Calculated properties

compound	symmetry	functional	remark	result
orthorhombic AgBaGe3Sr	Fmmm, No. 69	DFT (r2SCAN)	-	imaginary part of the interband dielectric function at 3 eV 12; imaginary part of the interband dielectric function at 5 eV 6.4
C13H15NO3	P-1	r²SCAN+rVV10 shifted to the HSE06 gap	-	index of refraction at 589 nm along a principal axis tilted 50° from a 1.56; refractive index at 589 nm at 50° to the c axis 1.80; index of refraction at 589 nm along a principal axis tilted 44° from a 2.01
rhombohedral Cr3GaSe8Zn2	R-3m, No. 166	DFT (r2SCAN)	-	conduction-band density-of-states effective mass 0.22 mₑ; Nc at 300 K 2.6e+18 per cm³; E(next same-spin CB) − E(lowest CB) 0.51 eV; hole effective mass 1.1 mₑ; density of states effective mass of holes 1.9 mₑ; effective DOS Nv (T = 300 K) 6.4e+19 per cm³
trigonal Mo2SSe2Te	P3m1, No. 156	r²SCAN+rVV10	-	atomic volume 21.1 Å^3/atom
tetragonal Ge8Pd21	I4_1/a, No. 88	DFT (r2SCAN)	-	average QTAIM charge of Pd -0.19 e; average QTAIM charge of Ge 0.49 e
hexagonal AlMn6P4	P-6m2, No. 187	DFT (r2SCAN)	-	bulk resistivity times mean free path along the axis where the product is largest 39.5 ×10⁻¹⁶ Ω m²
tetragonal Al4InLa5	P4/mmm, No. 123	DFT (r2SCAN)	-	average QTAIM charge of La 1.12 e; average QTAIM charge of In -1.11 e; average QTAIM charge of Al -1.12 e
trigonal F6FeLiMn	P321, No. 150	r²SCAN + SOC	-	anisotropy constant K 0.024 MJ/m³; E_MAE 0.0074 meV per magnetic atom
CsPbPO4	Pnma	DFT (r2SCAN)	-	G-modulus 12.5 GPa; E-modulus 32.7 GPa; Poisson's ratio σ 0.31; D_calc 5.63 g/cc; incompressibility K 23.9 GPa; A^U 1.9
CuPdAsS2	Cmc21	DFT (r2SCAN)	-	C44 31.0 GPa; C55 37.2 GPa; C66 43.8 GPa
monoclinic Pb6S5	C2/m, No. 12	r²SCAN+rVV10	metallic, and in good metals electrons carry most of the heat	B/G 2.48; longitudinal sound velocity 3.08 km/s; sound velocity vT (shear mode) 1.58 km/s; mean acoustic wave velocity 1.77 km/s; TD 175 K; minimum lattice thermal conductivity κ_min 0.38 W m⁻¹ K⁻¹
orthorhombic Cs2CrO4 (cesium chromate)	Pnma, No. 62	DFT (r2SCAN)	-	band gap pressure coefficient 6.1 meV/GPa; calculated band gap volume deformation potential -0.15 eV; calculated derivative of the smallest direct gap with respect to ln V -0.36 eV; incompressibility K 25.4 GPa
tetragonal Bi2CaCs2Yb	P-4m2, No. 115	r²SCAN+rVV10	-	ΔEf -0.88 eV per atom
froodite (Bi2Pd)	-	DFT (r2SCAN)	-	shortest Pd–Bi distance 2.86 Å
rhombohedral MgSc4Zn3	R-3m, No. 166	DFT (r2SCAN)	-	C_abs/V of a small sphere in water (400–700 nm) 18 μm²/μm³; C_abs/V of a small sphere in water (700–1350 nm) 6.4 μm²/μm³
ScCuGe	P-62m	DFT (r2SCAN)	-	Sc 3d PDOS at EF (states/eV/Sc atom) 0.30; Cu 3d PDOS at EF (states/eV/Cu atom) 0.035; Ge 4s PDOS at EF (states/eV/Ge atom) 0.003; Ge 4p PDOS at EF (states/eV/Ge atom) 0.078